an isolated pair of neutral Rb and Tc atoms, lowest electronic state found, positive if the Tc end is positive
functional: scalar-relativistic r2SCAN
dipole moment at a separation of 1.4 Å: 0.21 D
dipole moment at a separation of 1.5 Å: -0.21 D
dipole moment at a separation of 1.6 Å: -0.56 D
dipole moment at a separation of 1.8 Å: -1.85 D
dipole moment at a separation of 2 Å: -3.60 D
dipole moment at a separation of 2.2 Å: -6.00 D

gaseous InCl2(NCO)
functional: PBE0-D3(BJ)
permanent dipole moment: 1.08 D
energy of the highest occupied molecular orbital: -9.00 eV
theoretical HOMO–LUMO gap: 6.18 eV
ZPVE: 40.2 kJ mol⁻¹
S°(298 K): 386 J/(mol K)
wavenumber of the strongest IR-active mode in the harmonic approximation: 2330 cm^-1